Simulation summary

We ran r2SCAN+rVV10 on a surface Si atom (bonded to Cl, Si and 2 Ge; 2.1 Å below the surface's top heavy atom; one of 2 alike) of (2×1)-reconstructed Si0.5Ge0.5(100) with each dimer atom capped by a single Cl (remark: one random arrangement of the alloy) and found that its silicon–chlorine bond length is 2.05 Å, its Si-Si bond distance is 2.35 Å, its smallest bond length d(Si–Ge) is 2.39 Å and its longest Si-Ge bond distance is 2.46 Å.
When an H atom (of a hydroxyl; nearest O at 0.997 and 1.74 Å; its O has In at 2.19 Å (which has 6 O), In at 2.20 Å (5 O), In at 2.29 Å (5 O)) at interstitial H (charge +1; as a hydroxyl; nearest metals In at 2.5 Å, In at 2.7 Å, In at 2.7 Å, Zn at 2.7 Å and Ga at 2.7 Å) in a-InGaZnO4 obtained at a quenching rate of 3 K ps⁻¹ is calculated with HSE06 on r2SCAN geometries (remark: such values missed their lab check, which had only other elements; a learned potential made the glass), the ²H NMR quadrupolar coupling parameter C_Q is 0.202 MHz and the quadrupolar asymmetry parameter ηQ is 0.04.
When C [Fd-3m] (in tension along [111], other stresses relaxed) is calculated with RPBE, the true stress σ at a tensile strain of 13.8% is 78.6 GPa and the true stress σ at a tensile strain of 15% is 61.2 GPa.
We ran BEEF-vdW on rescaled rev-vdW-DF2 geometries on Si-terminated NiSi2(111) with one Si atom in the surface plane replaced by S (remark: the same calculation in rev-vdW-DF2 missed its lab check on pure metals) and found that its E_f(S_Si) referenced to H2S(g) − H2(g) and solid Si is -0.09 eV and its ΔE_seg (this site minus the equivalent site at 4.6 Å depth) is -1.39 eV.
When the cleavage of the Si–Si bond in the Si cluster model SiH(SiH3)2-SiH3 by aqueous NH2O⁻ (3 further explicit waters, etchant at 1 mol/L, associative path) is calculated with ωB97M-V/C-PCM//B3LYP-D4 (remark: this method missed its lab check; no saddle was found, so a constrained structure stands in for it), the ΔG(separated reactants → TS2) for Si–Si bond cleavage at 25 °C is 44.9 kJ/mol.
We ran HSE06 (relaxed in HSE06) + transition-state theory with r2SCAN prefactors on interstitial H in amorphous In-Ga oxide (In:Ga = 1:1) (remark: a learned potential made the glass; the activation energy is too high, to judge by measurements) and found that its standard deviation over samples of the activation energy of the defect's diffusivity at charge +1, 100 to 400 °C is 0.12 eV.
We ran optB88-vdW//r2SCAN+rVV10 on the reaction Mo(cht)(CO)3 → Mo(cht)(CO)2* + CO (Mo(cht)(CO)3 = tricarbonyl(cycloheptatriene)molybdenum) at a full inhibitor layer of (dimethylamino)trimethylsilane (bound by SiMe3(NMe2) + H* → SiC3H9* + C2H7N; 2.7 per nm²), less one molecule per cell, on amorphous Al2O3 with 7.2 OH per nm² (1.11 nm² cell) (remark: not checked against measurements; an unconfirmed saddle; one patch of a glass that a learned potential made; the slab has a lower form) and found that its ΔETS (vs. separated reactants) is 0.38 eV, its ETS − EIS, with the adsorbed state as initial state (IS) is 1.57 eV and its ΔE‡ shift of the TS level by the inhibitor (inhibited − uninhibited, best site on each) is 0.23 eV.
We ran ωB97M-V//r2SCAN+rVV10 with a CCSD(T) cluster correction on the reaction N-BCl2* + NH3 + NH3 → N-BCl(NH2)* + NH3·HCl (co-reactant's ligand exchange; following N-H* + BCl3 → N-BCl2* + HCl; the grafted B is bonded to one NH of the surface) on β-Si3N4 (0001) surface with NH2 and NH densities of 6.0 and 6.0 nm⁻², respectively (1.50 nm² cell) (remark: r2SCAN+rVV10 missed its lab check on barriers) and found that its surface reaction barrier from the adsorbed reactant, E_act is 0.63 eV, its relative energy of the transition state (zero = separated reactants) is -0.68 eV and its backward barrier from the adsorbed products is 0.63 eV.
We ran PBEsol ΔSCF on r2SCAN+rVV10 geometries on a Cl atom (in ClMoO2; bonded to Mo) of the adsorbed product of the step N-H* + MoO2Cl2 → N-MoO2Cl* + HCl on silicon (100) surface (2×1) whose dimers each carry one hydrogen atom and one NH2 group, with all the groups on the same side of the row (coverage 0.85 per nm²) (remark: not checked against measurements; the product may have lower forms; less sure, as electrons probably drifted into a level that the hole pulls down) and found that its Cl 2p3/2 XPS chemical shift referenced to the Cl atom bonded to Mo in the free MoO2Cl2 molecule is -2.95 eV.
We ran transition-state theory on optB88-vdW//r2SCAN+rVV10 on the reaction [C4H7O2]* + HfCl4 → Cl* + [C4H7O2]HfCl3 at a full inhibitor layer of butanoic acid (bound by nPrCOOH + OH* → C4H7O2* + H2O; 3.4 per nm²), less one molecule per cell, on amorphous SiO2 surface bearing 4.1 OH groups per nm² (1.45 nm² cell, gas at 10 Pa) (remark: not checked against measurements; a higher saddle may lie on the way; an unconfirmed saddle; one patch of a glass that a learned potential made; the separated products may be too high; the slab has a lower form; with estimated vibrations) and found that its log10 of net reaction events per site per second at 150 °C, disregarding competing reactions is -10.6, its log10 of net reaction events per site per second at 250 °C, disregarding competing reactions is -5.1 and its log10 of net reaction events per site per second at 350 °C, disregarding competing reactions is -2.0.
We ran ωB97X-D3(BJ) on gaseous IrCl2Br (name: bromodichloroiridium) and found that its harmonic wavenumber of normal mode 1 of 6 in order of increasing frequency is 84 cm^-1, its harmonic wavenumber of normal mode 2 of 6 in order of increasing frequency is 100 cm^-1, its harmonic wavenumber of normal mode 3 of 6 in order of increasing frequency is 114 cm^-1, its harmonic wavenumber of normal mode 4 of 6 in order of increasing frequency is 294 cm^-1, its harmonic wavenumber of normal mode 5 of 6 in order of increasing frequency is 412 cm^-1 and its harmonic wavenumber of normal mode 6 of 6 in order of increasing frequency is 424 cm^-1.
When the isolated neutral Pd–Cs diatomic system (lowest electronic state found, positive if the Cs end is positive) is calculated with scalar-relativistic r2SCAN, the μ(R = 1.4 Å) is 3.65 D, the μ(R = 1.5 Å) is 4.03 D, the μ(R = 1.6 Å) is 4.44 D, the μ(R = 1.8 Å) is 5.21 D, the μ(R = 2 Å) is 5.83 D and the μ(R = 2.2 Å) is 6.27 D.
When Co migration by the vacancy mechanism in Nb [Im-3m] (on Nb's site, paired with a vacancy of Nb) is calculated with RPBE on r2SCAN geometries, the magnetic moment of Co in the lowest-energy state is 0.12 Bohr magnetons.
We ran DD-r2SCAN on interstitial H in bixbyite In2O3 [Ia-3] (in its lowest form at each charge) (remark: not checked against measurements) and found that its defect relaxation volume in charge state +1 at EF = E_VBM is 3.5 Å^3, its defect relaxation volume in charge state +1 at EF = E_CBM is 9.2 Å^3, its biaxial strain coefficient of the defect formation energy ((001) plane, tensile positive), lowest value over all orientations, charge state +1, Fermi energy at the valence-band edge is -54 meV/%, its upper bound over defect orientations of the formation energy change per unit tensile biaxial strain in the (001) plane, charge +1, Fermi level at VBM is -12 meV/%, its rate of change of the formation energy with uniaxial-stress tensile strain along [110], q = +1, Fermi energy at the valence band edge, lowest value over orientations is -19 meV/% and its max ∂E_form/∂ε for [110] uniaxial stress, tension positive, maximum taken over orientations, charge state q = +1, εF = VBM is 0 meV/%.
We ran transition-state theory on r2SCAN+rVV10 on the reaction [C4H9S]* + MoO2Cl2 → Cl* + [C4H9S]MoO2Cl at a full inhibitor layer of butanethiol (bound by BuSH → C4H9S* + H*; 5.1 per nm²) on bare C54-TiSi2(001) (1.57 nm² cell, gas at 10 Pa) (remark: not checked against measurements; from a constrained structure, not a true saddle; the slab has a lower form; the true top may be higher; with estimated vibrations) and found that its Arrhenius activation energy of the surface reaction starting from the adsorbed state at 400 °C is 0.96 eV, its log₁₀ of the Arrhenius prefactor for the surface reaction starting from the adsorbed state, in s⁻¹, at 400 °C is 10.4, its log10(k/s⁻¹) from the adsorbed state at 400 °C is 3.2 and its decadic logarithm of the reaction probability per incident molecule at 400 °C is -9.2.
When the reaction AlMe2(OiPr) → AlC4H10O* + CH3* (AlMe2(OiPr) = isopropoxodimethylaluminium) at a full inhibitor layer of aniline (bound by aniline → C6H6N* + ½ H2; 2.0 per nm²) on bare W(110) surface (1.48 nm² cell, gas at 10 Pa) is calculated with transition-state theory on rev-vdW-DF2//r2SCAN+rVV10 (remark: not checked against measurements; a higher saddle may lie on the way; the product can fall back, so it assumes a further step that takes 1 s; with estimated vibrations), the log10 of net reaction events per site per second at 150 °C, disregarding competing reactions is 1.6, the log10 of net reaction events per site per second at 250 °C, disregarding competing reactions is -0.7 and the log10 of net reaction events per site per second at 350 °C, disregarding competing reactions is -3.1.